First-principles data

HSE06+D3 predicts that a 2D sheet of BSe (two layers, parallel, Se over B) has an electron affinity of 2.74 eV.
PET-OMAD-S (machine-learned potential) predicts that ZrTaC2 (space group R-3m) (1 + 1 superlattice) has a bulk modulus of 257 GPa.
PET-OMat-S (machine-learned potential) gives ordered Cs$_{0.5}$Rb$_{0.5}$ZnSb$_{0.5}$P$_{0.5}$ (space group P-3m1) (2 + 2 superlattice) a formation energy of -0.34 eV/atom.
HSE06+D3 predicts that a 2D sheet of Po$_{2}$Bi$_{2}$S (two layers, parallel, Po over Po) has an electron affinity of 4.24 eV.
HSE06 hybrid DFT gives MgZrCo$_{4}$ (space group F-43m) (remark: doubtful: it includes the strain energy of another functional's geometry) a formation energy of -0.12 eV/atom.
vdW-DF-cx gives W$_{4}$Cr (space group R-3m) (remark: doubtful: it includes the strain energy of another functional's geometry) a formation energy of 0.06 eV/atom.
DFT (PBEsol) gives hexagonal Ni$_{3}$Sn (remark: doubtful: the average over energy may be far from the value at the Fermi level itself, and can even change the other way) a density of states within about 0.4 eV of the Fermi level of 0.810 states/eV per atom.
LDA (VWN) gives ZrPtCuIn (space group P42/mmc) a density of states within about 0.4 eV of the Fermi level of 0.433 states/eV per atom.